Computed values

compound, case, theory, remark, "through-thickness electric field in the film (positive along P, negative against it) [MV/cm]"
(001)-oriented polar orthorhombic ZrO2 (space group Pca2_1) between short-circuited (110)-oriented tungsten electrodes, "8 cation planes thick, bcc W strained to fit the film, abrupt single-domain model, polarization counted from cubic fluorite, with 1/2 O added and 1/2 H added for each outermost cation at its top interface, polarized away from the top interface", PBEsol on r2SCAN+rVV10 geometries, not checked against measurements, 2.5